Computed values

r2SCAN+rVV10 with HSE06 band edges run on triclinic CaGe₂O₅(010)/monoclinic Te₂O₅(001) finished: valence band offset Ev(CaGe₂O₅) − Ev(Te₂O₅) = -0.80 eV, conduction band offset Ec(CaGe₂O₅) − Ec(Te₂O₅) = 0.54 eV
r2SCAN+rVV10 with HSE06 band edges run on tetragonal HgCdTe₂(001) [zincblende (100)]/anti-K2NiF4-type Ca₄P₂O(001) finished: valence band offset Ev(HgCdTe₂) − Ev(Ca₄P₂O) = 0.49 eV, conduction band offset Ec(HgCdTe₂) − Ec(Ca₄P₂O) = -1.12 eV
r2SCAN+rVV10 with HSE06 band edges run on Fm-3m MgO(100) on I4/mmm K2HgO2(001) finished: valence band offset Ev(MgO) − Ev(K₂HgO₂) = -1.15 eV, conduction band offset Ec(MgO) − Ec(K₂HgO₂) = 2.26 eV
r2SCAN+rVV10 with HSE06 band edges run on P-4m2 CdZnTe2(100) [zincblende (110)] on P4/nmm BiOF(001) finished: valence band offset Ev(CdZnTe₂) − Ev(BiOF) = 2.76 eV